Simulation summary

A dilute Ga solute in Ru5Si3 [Pbam] was studied in DFT-r2SCAN (remark: it replaces Si; with a chemical potential of -1.32 eV for the replaced atom), where its solution energy E_sol (elemental solute reference) equals -0.37 eV. A pair made of hafnium-site silicon and hafnium-site tantalum (Si_{Hf}–Ta_{Hf}) in ferroelectric orthorhombic hafnia was studied in PBE0 (remark: some electrons of Si_Hf–Ta_Hf(-6) may be the host's own; Si_Hf–Ta_Hf(-6) may not be converged; the host may rearrange around Si_Hf–Ta_Hf(-6)), where its metastable E(6−/5−) - E_VBM equals 6.10 eV. a (001)-oriented nickel orthoborate kotoite surface (Ni-terminated, with 2 O beneath) was studied in r2SCAN+U, where its outward relaxation of surface Ni atoms relative to the slab center equals -0.24 Å. Within r2SCAN+rVV10, a randomly mixed alloy of (BiₓEu₁₋ₓ)₂Te₃ (x = 0.9585) [R3̄m] is found to have a mean magnitude of ms(Eu) inside atomic spheres of 6.64 μB. Within DFT-HSE06, the (0001) surface of C18H6Ca3O12 [R-3] (ending in Ca over 3 O, from the bulk band edges) is found to have a VBM depth below vacuum of 8.36 eV. NaCrP₂Se₆ [C2] was studied in r2SCAN+rVV10, where its convex hull distance ΔE_hull equals 0.0 meV/atom, its cohesive energy Ec equals 3.37 eV atom⁻¹ and its crystal density equals 4.24 g/cc. Within r2SCAN with HSE06 band edges, silicon-site aluminum (Al_{Si}) in MgGa₂SiN₄ [I4̄2m] is found to have an emission FWHM at 300 K for electron capture in charge state 0 of 0.51 eV. Interstitial silicon (Siᵢ) in Tb₂SiCl₂ [P3̄m1] (under the most favorable growth conditions for the defect) was studied in r2SCAN+rVV10 with HSE06 band edges (remark: further charges may be stable), where its E_f(q = +4, EF = E_VBM) equals 2.72 eV, its E_f(q = +3, EF = E_VBM) equals 2.12 eV, its E_f(q = +2, EF = E_VBM) equals 1.79 eV, its E_f(q = +1, EF = E_VBM) equals 1.95 eV and its E_f(q = 0, EF = E_VBM) equals 2.13 eV. A neutral tungsten vacancy (V_{W}) in YWB₄ [Pbam] (at the W-rich extreme) was studied in DFT-r2SCAN, where its E_f equals 3.42 eV. a (101̄)-oriented ordered SnSe₁.₅S₀.₅ surface [P1̄] (terminated by Se (out of Sn₂Se₃), with S, Sn₂Se₂ (out of Sn₂Se₃) and Sn₂Se₃ beneath) was studied in r2SCAN+rVV10, where its specific surface energy equals 0.37 J/m2. B on Si's site next to C on Si's site in 3C-SiC [F-43m] was studied in DFT-r2SCAN, where its lowest calculated energy vs. the NN pair (charge -1, separation 4.36 Å) equals -0.04 eV. Within DFT-r2SCAN, a (110)-oriented Sr₄MgFe₃O₁₂ surface [Im3̄m] (terminated by half a plane of O, with half a plane of O and Sr₂Fe₂O₂ beneath) is found to have a work function Φ of 5.76 eV. CeCu2Cl6 [R3] was studied in DFT-HSE06, where its computed monolayer bandgap Eg equals 1.73 eV. Tin-site arsenic (As_{Sn}) in zirconium nickel tin half-Heusler was studied in r2SCAN with HSE06 band edges (remark: further charges may be stable), where its E(0/+) - E_VBM equals 0.57 eV and its E_CBM - E(0/+) equals 0.01 eV. Within DFT-r2SCAN, the (10-11) surface of 6H-BaRuO3 [P63/mmc] (ending in BaO over Ru and, on the other side, ending in Ba2O6 over Ru) is found to have an average surface energy of 1.02 J/m2 and a half the trace of the mean surface stress tensor (tensile positive) of 0.4 N/m. a (001)-oriented SrGe₂B₂O₈ surface [Pnma] (SrO₃-terminated, with 2 B beneath) was studied in DFT-r2SCAN, where its specific surface energy equals 0.80 J/m2. La on Sr's site in Sr2MgAs2 [Cmc21] (site 4a at 0 0.04 0) was studied in r2SCAN+rVV10 with HSE06 band edges (remark: further charges may be stable), where its E(0/+) - E_VBM equals 1.82 eV and its E_CBM - E(0/+) equals 0.03 eV. a (101̄0)-oriented La₄MnOS₆ surface [P6₃mc] (terminated by half a plane of Mn, with S beneath, from the bulk band edges) was studied in DFT-r2SCAN, where its VBM depth below vacuum equals 5.56 eV. Within r2SCAN+rVV10, the (10-11) surface of BaAgSb [P63/mmc] (ending in half a plane of Ba over Ag, from the bulk band edges) is found to have a CBM depth below vacuum of 2.18 eV. Within DFT-r2SCAN, tetragonal Ni₁₂P₅ is found to have a ΔEf of -0.48 eV atom⁻¹. Within DFT-HSE06, a (010)-oriented Rb₂TeSe₂ surface [Cmc2₁] (Te-terminated, with 2 Se beneath, from the bulk band edges) is found to have a CBM depth below vacuum of 3.45 eV. Within r2SCAN+rVV10, Ce₂SeCl₂F₂ [R3̄m] is found to have a convex hull distance ΔE_hull of 20 meV/atom, a cohesive energy Ec of 5.53 eV atom⁻¹ and a crystal density of 5.04 g/cc. Within DFT-r2SCAN, BaSnO₂ [P2₁/c] is found to have a ΔEf of -2.20 eV atom⁻¹. a (210)-oriented ditantalum silicide surface [Pnma] (Si-terminated, with Ta beneath) was studied in DFT-r2SCAN, where its directionally averaged tensile surface stress equals 2.9 N/m.